When L10 FePd [P4/mmm] is calculated with DFT-r2SCAN, the energy of formation is -0.12 eV per atom. When LaIn₄ [Imma, orthorhombic] is calculated with phonons alone in r2SCAN, at 300 K, the mean free path of electrons at 300 K in r2SCAN, with any correction for spin-orbit coupling is 5.7 nm and the phonon-limited resistivity at 300 K in r2SCAN, with any correction for spin-orbit coupling is 38.39 μΩ cm. We ran DFT-r2SCAN on Cu2CdSnTeS3 [Cm] and found that its lattice thermal conductivity along a at 300 K by the Boltzmann equation in r2SCAN is 4.73 W/(m K), its lattice thermal conductivity along b at 300 K by the Boltzmann equation in r2SCAN is 4.36 W/(m K), its lattice thermal conductivity along c at 300 K by the Boltzmann equation in r2SCAN is 4.19 W/(m K), its free path beyond which half of the heat is carried at 300 K by the Boltzmann equation in r2SCAN is 108.7 nm, its mean lattice thermal conductivity with one isotope of each element at 300 K by the Boltzmann equation in r2SCAN is 4.38 W/(m K) and its share of the heat-carrying phonons' scattering that is by four-phonon collisions at 300 K by the Boltzmann equation in r2SCAN is 17.4 %. When GaSiAs [Imm2, orthorhombic] is calculated with r2SCAN+rVV10, the energy of formation is -0.24 eV per atom. We ran r2SCAN with the gap of HSE06, with independent particles on MgTe [F-43m] and found that its highest principal refractive index at 1550 nm is 2.28. We ran a photodiode's simulation (drift-diffusion, with HSE06's gap and carriers and r2SCAN+rVV10's spectrum) on CaGe₃Se₄ [Pm, monoclinic] and found that its saturation current density is 1870.0 A/cm². We ran r2SCAN+rVV10 on IrGeAs [P2₁/c, monoclinic] and found that its energy of formation is -0.41 eV per atom. We ran r2SCAN, with HSE06's ε∞ on Mn₂GaPaO₆ [R3, rhombohedral] and found that its largest coupling of a longitudinal thickness vibration is 9.8 %, its largest longitudinal piezoelectric voltage coefficient is 76.8 mV m/N, its largest harvesting figure e31,f²/ε is 3.3 GPa and its largest coupling of a shear thickness vibration is 10.9 %.